Within PBEsol, CuFe3Si4 (#146) is found to have a net magnetic moment μ of 0.1 μB/atom.

Within PBEsol, Sc3CoZn2 (P4/mmm) is found to have a net magnetic moment μ of 0.1 μB/atom.

Ti4Y3GdO12 (#6) was studied in r2SCAN (remark: not the ground state), where its net magnetic moment μ equals 0.6 μB/atom.

BaCaMnO4 (Fmm2) was studied in r2SCAN, where its net magnetic moment μ equals 0.0 μB/atom.

Ni6CoW (#123) was studied in HSE06, where its net magnetic moment μ equals 0.4 μB/atom.

Within PBEsol+SOC, Ru2Ge (#194) is found to have a net magnetic moment μ of 0.3 μB/atom.

ordered NiMo0.75W0.25O4 (#5) was studied in BEEF-vdW, where its net magnetic moment μ equals 0.3 μB/atom.

Within HSE06, VZn2Se4 (#82) (-1.2% biaxial strain in the (001) plane) is found to have a net magnetic moment μ of 0.1 μB/atom.

Within HSE06, Mn2Ag2ZnO6 (#148) is found to have a net magnetic moment μ of 0.5 μB/atom.

AuNi2Pd9 (#123) was studied in AM05+SOC, where its net magnetic moment μ equals 0.3 μB/atom.

Fe7Rh (#225) (on the lattice of RhNi7) was studied in LDA, where its net magnetic moment μ equals 0.0 μB/atom.

Al2Os3Cr (#65) was studied in LDA, where its net magnetic moment μ equals 0.0 μB/atom.

Al5Ir2NiCo2 (#1) (Cm order) was studied in PBEsol, where its net magnetic moment μ equals 0.1 μB/atom.

Within GAM, CoIrTi6 (#139) (+6.75% shear strain between [110] and [001]) is found to have a net magnetic moment μ of 0.1 μB/atom.

MoZrHfO6 (#8) was studied in rMS-RPBEl, where its net magnetic moment μ equals 0.2 μB/atom.

Within r2SCAN, Ag3TiHf (#99) is found to have a net magnetic moment μ of 0.1 μB/atom.

NpO2F2 (#166) (+3% uniaxial strain along [11-20], other dimensions held) was studied in HISS, where its net magnetic moment μ equals 0.2 μB/atom.

Within r2SCAN, Au4Mo (#12) (+2% biaxial strain in the (010) plane, other dimensions held) is found to have a net magnetic moment μ of 0.0 μB/atom.

Within HSE06, Ni2AgIO6 (#146) (+1% biaxial strain in the (0001) plane) (remark: not the ground state) is found to have a net magnetic moment μ of 0.4 μB/atom.

Al4AgCo3 (#156) was studied in PBEsol, where its net magnetic moment μ equals 0.5 μB/atom.

Ni3PdCo (#44) was studied in r2SCAN-L, where its net magnetic moment μ equals 0.8 μB/atom.

MnCa2O3 (#71) (+3.6% uniaxial strain along [010]) was studied in WC, where its net magnetic moment μ equals 0.0 μB/atom.

Mn6Zr2B (#225) (spins up-up-down) was studied in MVS (remark: doubtful), where its net magnetic moment μ equals 0.6 μB/atom.

AlB2-type MnB2 (#191) (+1.12% shear strain between [1-100] and [0001]) was studied in PBEsol, where its net magnetic moment μ equals 0.0 μB/atom. In the lab, unstrained MnB2 (AlB2 type, P6/mmm) shows a saturation moment per atom of 0.0633 μB.

Within WC, ZnMnPbF6 (#149) is found to have a net magnetic moment μ of 0.6 μB/atom.

Cr2Sc2Ba3As2O5 (#139) (-3% biaxial strain in the (100) plane) was studied in r2SCAN-L, where its net magnetic moment μ equals 0.0 μB/atom.

RuCrP (#62) (+0.8% biaxial strain in the (001) plane) was studied in HSE06, where its net magnetic moment μ equals 0.0 μB/atom.

Within PBEsol, Fe6C3N2 (#166) (on the lattice of Al6C3N2) (remark: doubtful) is found to have a net magnetic moment μ of 0.4 μB/atom.

Within PBEsol, Ni6Pt6CoFe (#8) is found to have a net magnetic moment μ of 0.7 μB/atom.

Within BLYP, Ni (#225) (+1.5% uniaxial strain along [111]) is found to have a net magnetic moment μ of 0.6 μB/atom. Experimentally, unstrained Ni (Fm-3m) has a saturation moment per atom of 0.6 μB (bulk value).

Within PBEsol, Sn3Co2 (#116) (remark: doubtful) is found to have a net magnetic moment μ of 0.2 μB/atom.

Within PBEsol, InSnAu2Co (#156) is found to have a net magnetic moment μ of 0.2 μB/atom.